Computed values

Pd2Si (palladium silicide) in P-62m, #189, Si-site vacancy, Wyckoff site of multiplicity 2 (-6..)
functional: RPBE + dilute-defect thermodynamics
remark: the same calculation in r2SCAN missed its lab check on diffusion in compounds; the crystal distorts easily, so it may depend on the cell
Arrhenius formation energy at 300 °C at exact stoichiometry: 1.32 eV
effective defect formation energy E_f,eff from the local Arrhenius slope of concentration at 300 °C, off-stoichiometric with 0.2 at.% excess Pd: 0.35 eV
effective defect formation energy E_f,eff from the local Arrhenius slope of concentration at 300 °C, off-stoichiometric with 0.2 at.% excess Si: 1.86 eV